Within GGA-PBEsol, Au2PtBa3As3 (space group R32) is found to have a polycrystalline longitudinal elastic wave velocity v_l of 3.513 km/s, a shear sound speed (polycrystalline) of 1.925 km/s and an elastic-constant Debye temperature T_D of 215.2 K.
Within mBEEF, PtCo2Ti (space group P4/mmm) ((001) biaxial strain, ε_∥ = -2.25%, ε_⊥ = 0) (remark: doubtful) is found to have a density of states within about 0.2 eV of the Fermi energy of 0.373 states/eV per atom, an average electron speed at the Fermi level of 3.814 10⁵ m/s, a spin polarisation near the Fermi level of -86.81 %, a highest spin magnetic moment among all atomic sites of 1.380 μB, an E_strained − E_unstrained of 22.39 meV atom⁻¹ and a mean in-plane stress (negative in compression) of -12.53 GPa.
In the lab, Cd0.2Zn0.8S (alloy) shows an electronic permittivity of 5.1 (infrared reflection). Within GGA-PBEsol, ordered Cd0.2Zn0.8S (space group R3m) is found to have a lowest Γ-point phonon frequency excluding acoustic modes (imaginary reported as negative) of 38.36 cm-1, a mean clamped-ion dielectric constant of 6.160, a lattice thermal conductivity (κ_xx + κ_yy + κ_zz)/3 at 300 K of 11.68 W m⁻¹ K⁻¹, a phonon thermal conductivity perpendicular to the c-axis at 300 K of 13.56 W m⁻¹ K⁻¹, a phonon thermal conductivity along the c-axis at 300 K of 7.906 W m⁻¹ K⁻¹ and an average κ_L at 300 K (isotopically pure) of 12.41 W m⁻¹ K⁻¹.
Within GGA-PBEsol, CdZn6Se7 (space group R3m) is found to have a ρ of 5.425 g/cc, a mean nearest-neighbor separation of 2.449 Å, a unit-cell edge length a of 4.022 Å, a cell parameter along the c axis of 69.33 Å and a Se-site bond length averaged over the 4 nearest neighbours of 2.469 Å.
Within rVV10, Sn2SSeTe2 (space group R3m) is found to have an E_form of -0.1 eV/atom.
Bi3Au4Ca4As (space group Imm2) was studied in HSE, where its density of states within about 0.4 eV of the Fermi energy equals 0.105 states/eV per atom.
BaScZn2Ge2 (space group P-3m1) was studied in HSE (remark: doubtful: it includes the strain energy of another functional's geometry), where its E_form equals -0.5 eV/atom.
Hf2GeN4 (space group I-42d) (under uniaxial strain of +2.4% in the [001] direction, other dimensions fixed) was studied in GGA-PBEsol, where its calculated band gap equals 1.6 eV.
Zn2Mg2S3Se (space group P3m1) was studied in LDA, where its calculated smallest direct gap equals 2.059 eV.
Zr2TiN (space group Immm) was studied in HSE, where its B_0 equals 158 GPa.
Within r²SCAN, LuCuOS (space group R-3m) is found to have a ρ of 8.080 g/cc, a mean nearest-neighbor separation of 2.282 Å, a unit-cell edge length a of 3.734 Å, a cell parameter along the c axis of 29.26 Å and a Lu-site bond length averaged over the 4 nearest neighbours of 2.228 Å.
Within GGA-PBEsol, BeK2GeTe4 (space group I-4) ((001) plane strained biaxially by +2%) (remark: without LO-TO splitting) is found to have an ω_max(Γ) of 446 cm-1.